## Li2PtF6 (P42/mnm), (100) surface, 7.0 Å film
DFT-PBEsol results
surface energy γ: 1.20 J/m^2

## InAl3AsSb3(010) surface (Cm), d_slab = 4.3 Å
optPBE-vdW results
remark: doubtful: it includes the strain energy of another functional's geometry
surface energy γ: 0.50 J/m^2